{"formula": "HgAg2GeS2Se2", "sg": "Fmm2", "xc": "mBJ", "calculated minimum direct band gap [eV]": 0.813}
{"formula": "MoGaO4F", "sg": "P4/nmm", "case": "at a pressure of 8 GPa", "xc": "DFT-HSE06", "calculated minimum direct band gap [eV]": 4.816}
{"formula": "MoCo2Si3", "sg": "P-4m2", "xc": "DFT-HSE06", "remark": "doubtful", "calculated minimum direct band gap [eV]": 0.550}
{"formula": "Sr3OSe2", "sg": "P-3m1", "xc": "MS2", "calculated minimum direct band gap [eV]": 2.901}
{"formula": "PbGe2SSeTe", "sg": "I4mm", "xc": "DFT-HSE06", "calculated minimum direct band gap [eV]": 0.944}
{"formula": "BaCdO2", "sg": "R-3m", "xc": "DFT-HSE06", "calculated minimum direct band gap [eV]": 3.637}
{"formula": "B2 caesium bromide", "measured": "band gap = 7.3 eV (CsCl type, mostly low-temperature values)", "xc": "QSGW", "calculated minimum direct band gap [eV]": 7.543}
{"formula": "MgZnSe2", "sg": "P-4m2", "case": "+0.75% biaxial strain in the (001) plane", "xc": "DD-RSH-CAM", "calculated minimum direct band gap [eV]": 3.362}